Computed values

According to HSE06, bismuth scandate (BiScO3) (Pnma) has a computed band gap of 4.02 eV. According to DD-RSH-CAM with spin-orbit coupling, strontium hydride (SrH2) (Fm-3m) has a computed excess of the least direct gap over the band gap by DD-RSH-CAM of 2.40 eV.